Computed values

* Ta2NbCo9 (space group P-3m1): PET-OMat-S (machine-learned potential) min. optical phonon freq. at Γ (imag. as negative) 93.87 cm⁻¹
* CdI2-type magnesium dichloride, neutral Cl interstitial (Cl_i), under +1% of biaxial strain in the (0001) plane, 72-atom cell: HSE06 calculated largest energy gap near the Fermi level 4.760 eV, calculated electronic gap between occupied and empty levels 1.295 eV, total magnetization of the cell 1 μB, highest spin magnetic moment among all atomic sites 0.555 μB; vs experiment: undoped MgCl2 (R-3m): band gap = 9.2 eV
* InBN2 (space group P-4m2), Cd-on-In substitution (Cd_In), 1 in 8: BLYP (remark: doubtful: the moment doesn't fit the electron count, so bands are partly filled on this k-mesh) total magnetization of the cell 0.811 μB, highest spin magnetic moment among all atomic sites 0.121 μB
* RbTlO (space group P4/nmm), (100) surface, 12.7 Å film: HSE06@PBE calculated min. direct gap 1.871 eV
* FeCo2B (space group Pnma): PBEsol a-axis length 5.194 Å, unit cell dimension b 6.488 Å, c-axis length 4.348 Å
* InAlO3 (space group C2/m): PBE (remark: doubtful) hole effective mass (harmonic mean over directions) 0.894 mₑ
* InWO3 (space group Pm-3m): PBEsol density 9.258 g/cc, average nearest-neighbor distance 2.145 Å, a-axis length 3.962 Å, mean In–neighbor distance (3 nearest neighbors) 2.801 Å
* Hf2ZrS4Se2 (space group Cm): PBE+D3(BJ) (remark: doubtful) electron band mass 0.52 mₑ
* Bi4S3Te3 (space group Cm), Cl substituting for S (site 1 of 3), 1 in 9: PBE+D3 (remark: doubtful: it includes the strain energy of another functional's geometry) substitution energy E_sub -0.27 eV
* alpha-GeTe (space group R3m), As substituting for Te, 1 in 16: r²SCAN+rVV10 calculated electronic gap between occupied and empty levels 0.000 eV
* YScAlN3(11-20) surface (space group P3m1), 7.9 Å film: MACE-MPA-0+D3(BJ) (machine-learned potential) γ_surf 2.45 J m-2
* BN (boron nitride) (space group P-6m2), freestanding sheet, 2 layers: rev-vdW-DF2 cleavage energy Ecl 0.38 J m-2